compound  space group  method  result
tetragonal Fe4Rh4Ir5  I4/m  r2SCAN  sizes of spin moments (with spin-orbit coupling, Fe) 3.19 μB
monoclinic TlIr(PO4)2  C2/m  r2SCAN  sizes of spin moments (with spin-orbit coupling, Ir) 0.60 μB